Calculated properties

crystal  symmetry  case  functional  remark  result
K2SeBr6  #225  -  SCAN  -  average electron effective mass 0.36 m_0
chalcopyrite AlGaN2  -  -  GW (G0W0 from PBE)  -  calculated energy band gap 4.07 eV
ZnMgSi2O6  #8  1/1 superlattice  revPBE  -  hole conductivity effective mass (directional harmonic mean) 3.402 m_0
L10 PdNi  -  1/1 superlattice  DFT (PBEsol)  -  density of states within about 0.4 eV of the Fermi energy 1.497 states/eV per atom; spin polarization around the Fermi energy -57.22 %; maximum spin magnetic moment on a single atom 0.774 Bohr magnetons; orientationally averaged unscreened plasma frequency 7.083 eV; basal-plane Drude plasma energy ħω_p 7.115 eV; ħω_p,c 7.021 eV
MoSeTe  -  sheet, 180°-twisted bilayer, Te-on-Se stacking  r2SCAN meta-GGA  doubtful  EA 4.87 eV
TiHfGe2  #38  -  optB86b-vdW  -  volume per atom 17.4 Å^3/atom
TaNbC2  Pmma  -  PET-OMat-S (machine-learned potential)  -  elastic Debye temperature θ_D 517.1 K
InGa2N3  Imm2  -  DFT (PBE)  -  average electron effective mass 0.07 m_0